Within r2SCAN, ordered Sn0.5Si0.5 in Imm2, no. 44 is found to have a calculated density of 4.256 g/cm^3, a mean NN distance of 2.484 Å, a lattice constant a of 4.251 Å, a cell length b of 7.358 Å, a lattice parameter c of 7.325 Å and a mean interatomic distance between silicon and its 4 nearest neighbouring atoms of 2.549 Å.

Within LDA, Nb_W in ordered W0.5Mo0.5SeTe in P-6m2, no. 187 (1 in every 4 substituted) (remark: doubtful: it includes the strain energy of another functional's geometry) is found to have a substitutional energy of -1.2 eV.

the (100) FeB-type SiTi surface (6.5-Å-thick slab) was studied in PW91 (remark: doubtful), where its density of states N(E) averaged over approximately E_F ± 0.2 eV equals 0.530 states/eV per atom.

the (010) AgSe surface in C2/c, no. 15 (6.2-Å-thick slab) was studied in LDA, where its total DOS at the Fermi energy equals 0.897 states/eV per atom.

the (100) NiSi2Ti surface in Pmn2_1, no. 31 (3.8-Å-thick slab) was studied in PBEsol, where its specific surface energy equals 1.7 J/m2.

The (111) surface of MoIr3 in Pm-3m (4.4 Å film) was studied in PBEsol, where its density of states N(E) averaged over approximately E_F ± 0.2 eV equals 1.017 states/eV per atom.

Within r2SCAN, In3GaSb2P2 in Cmm2 is found to have a cell volume per atom of 29 Å³ per atom.

Neutral Sn_Si (next to 4 Si) in ordered Sn0.25Si0.75 in P-4m2, no. 115 (32-atom host supercell, Sn-rich regime) was studied in PBE (remark: doubtful: it includes the strain energy of another functional's geometry), where its defect formation energy equals 0.6 eV.

the (100) CSiTi2 surface in Pmn2_1, no. 31 (8.9-Å-thick slab) was studied in PBE, where its work function Φ equals 3.8 eV.

AlBiInP in Pmm2, no. 25 was studied in r2SCAN+D3(BJ), where its density of states N(E) averaged over approximately E_F ± 0.4 eV equals 0.051 states/eV per atom.

In_Ag in Ag2Na in P6/mmm, no. 191 (1 in every 18 substituted) was studied in r2SCAN, where its substitutional energy equals -0.4 eV.

Within PBEsol, galena (PbS) in Fm-3m, no. 225 is found to have a G_VRH of 34.17 GPa, an aggregate Young's modulus Y (VRH) of 86.29 GPa, an elastic stiffness c11 of 150.8 GPa, an elastic stiffness c12 of 15.40 GPa, an elastic stiffness c44 of 20.80 GPa and a Poisson's ratio (Hill) of 0.263. Experimentally, PbS (Fm-3m) has a shear modulus of 33 GPa (cubic, 293 K, polycrystal average from single-crystal data), a Young's modulus of 70.2 GPa (300 K, from measured sound speeds, ultrasonic pulse-echo), a C11 of 127 GPa (galena, single crystal, 298 K), a C12 of 29.8 GPa (300 K), a C44 of 24.8 GPa (300 K) and a Poisson's ratio of 0.28 (300 K, ultrasonic pulse-echo).